DFT results

wolframite indium orthoniobate, face: (0 1 0), atoms: as cut; a search for surface states (r²SCAN); theoretical part of the energy gap E<sub>g</sub> taken up by surface states: 0.72 eV; theoretical in-gap extent of occupied surface states above the bulk VBM: 0.02 eV; theoretical intrusion of empty surface bands into the bulk gap: 0.70 eV
Ag7 La8 Na1 O16 in P-1, triclinic, (1-21) facet; DFT-r2SCAN; specific surface energy: 0.57 J m⁻²
cubic trilithium bismuthide in Fm-3m, cubic; r²SCAN+rVV10; theoretical density: 5.13 g/cm^3; energy of cohesion: 2.47 eV atom⁻¹ [measured: density 5.03 g/cm³ (cubic, X-ray)]
Cd1 Te2 Zn1 in P-4m2, tetragonal, S interstitial; r²SCAN+rVV10; binding energy of an extra sulfur atom to the host lattice: -0.88 eV; ΔV<sub>rel</sub>(S_i): 20.4 Å³; net cell magnetic moment change ΔM for one added S atom: 0.00 μB
Bi3 Sb1 Te6 in P2<sub>1</sub>/m, monoclinic; DFT-HSE06; theoretical band-gap energy: 0.95 eV
Zn27O26Se in F-43m; DFT-HSE06; V/N: 12.2 Å3/atom
Al2 Nb3 O1 in P4<sub>1</sub>32, cubic; DFT-r2SCAN; total magnetic moment per atom: 0.00 μB per atom
Ti2SiC in P63/mmc, interstitial N; DFT-r2SCAN; ΔV<sub>rel</sub>(N_i): 5.7 Å³; net cell magnetic moment change ΔM for one added N atom: 0.00 μB
K2 Sn1 Te4 Zn1 in I-42m, tetragonal; r²SCAN+rVV10; bulk modulus B: 22 GPa
N6 Sr5 Ti2 in P-1, triclinic, (001) facet; DFT-r2SCAN; specific surface energy: 0.71 J m⁻²
HfZrCu2Ga2 in Pmc21; DFT-r2SCAN; rigidity modulus: 72 GPa; Young modulus: 185 GPa
NiAl2Se4 in P-3m1; r²SCAN+rVV10; V/N: 22.5 Å3/atom
orthorhombic perovskite LaTmO<sub>3</sub>; DFT-r2SCAN; ΔE<sub>f</sub>: -3.85 eV atom⁻¹
rhombohedral PbNb2O6 in R3m, (0001) surface; DFT-r2SCAN (remark: may be polar); specific surface energy: 0.88 J m⁻²
pyrite-type SiN<sub>2</sub>, Ge-on-Si substitution; r²SCAN, against HSE06's band edges; acceptor CTL w.r.t. VBM: 4.22 eV; min(E<sub>T</sub> − E<sub>V</sub>, E<sub>C</sub> − E<sub>T</sub>) for the deepest defect level: 2.52 eV
NiGa35N36 in P3m1; DFT-r2SCAN; theoretical density: 6.10 g/cm^3; decomposition energy ΔE<sub>d</sub> (compound minus competing phases): 23 meV atom⁻¹; energy of cohesion: 4.45 eV atom⁻¹